Simulation summary

Formula; Method; Result
L1_2 Al3Sc at Sc richness 0.2; PBE surface energies in the Wulff construction; "share of {100} facets 31.1 %; dominant facet fraction 40.2 %"
Ga3Sc (L12) at Sc richness 0.2; PBE surface energies in the Wulff construction; "share of {100} facets 52.6 %; dominant facet fraction 52.6 %"
ScCo (B2) with Co richness of 0.2; our DFT code (PBE, five facets); "share of {100} facets 76.4 %; average WF 3.30 eV; mean surface stress τ 0.268 N/m"
AgMg (B2) with Mg richness of 0; PBE surface energies in the Wulff construction; "share of {100} facets 2.45 %; dominant facet fraction 54.1 %"
NbC (B1) with C richness of 0.4; VASP (PBEsol); "share of {100} facets 96.6 %; average WF 3.81 eV; spread of the work function Φ 131 meV; mean surface stress τ 4.50 N/m"
AuAl2 (C1) with Al richness of 0.9; VASP (PBEsol); "share of {100} facets 2.76 %; dominant facet fraction 50.1 %; spread of the work function Φ 198 meV; mean surface stress τ 0.222 N/m"
RhGa (B2) at Ga richness 1; our DFT code (PBE, five facets); "share of {100} facets 0.000 %; dominant facet fraction 59.0 %; spread of the work function Φ 221 meV; mean surface stress τ 2.34 N/m"
TiRe (B2) at Re richness 0.1; Quantum ESPRESSO (PBE, unrelaxed); "share of {100} facets 85.1 %; average WF 3.67 eV"
L1_2 Pd3Y at Y richness 0.345; our DFT code (PBE, five facets); "share of {100} facets 20.0 %; spread of the work function Φ 329 meV; mean surface stress τ 0.901 N/m"
ScOs (B2) with Os richness of 0.2; our DFT code (PBE, five facets); "share of {100} facets 100 %; average WF 2.84 eV; mean surface stress τ -0.195 N/m"